First-principles data

crystal & space group & method & remark & E$_{mix}$ (ref. BaTiO$_{3}$ and BaTiS$_{3}$, both Pm$\bar{3}$m) [meV per atom] \\
\hline
BaTiS$_{2}$O & P4/mmm, #123 & PBEsol & doubtful: the cell and its end members may not have kept one structure & 46.87 \\
Ba$_{2}$Ti$_{2}$S$_{5}$O & I4/mmm, #139 & BLYP & doubtful: the cell and its end members may not have kept one structure & 37.58 \\